{"formula": "SrBi2TiO6", "sg": "R3", "case": "at 4 GPa", "xc": "PBEsol", "volume per atom [Å3/atom]": 14.0}
{"formula": "Sc2RhPd", "sg": "P4/mmm", "xc": "r²SCAN", "unit-cell edge length a [Å]": 3.217, "c-axis length [Å]": 6.647, "crystal density [g/cm^3]": 7.222, "average nearest-neighbor distance ⟨d_NN⟩ [Å]": 2.806}